DFT results

N2SrTi (#129) was studied in AM05, where its hole eff. mass (directional harmonic avg.) equals 0.347 m_0.
Within DFT-PBEsol, Ge2HfO8Sn (#82) (remark: doubtful) is found to have a hole eff. mass (directional harmonic avg.) of 4.629 m_0.
Cd5S4Se (R3m) was studied in PBE+D3, where its hole eff. mass (directional harmonic avg.) equals 0.320 m_0.
B4PAs2Sb (Pmm2) was studied in DFT-PBE, where its hole eff. mass (directional harmonic avg.) equals 0.261 m_0, its shear modulus (VRH average) equals 118.4 GPa, its Hill-averaged Young's modulus equals 271.0 GPa, its VRH Poisson's ratio equals 0.145 and its calculated Vickers hardness (empirical relation) equals 17.88 GPa.